HSE06+D3 predicts that AsN2F5 (Immm) has a density of 2.548 g/cm³ and a lattice constant a of 3.771 Å.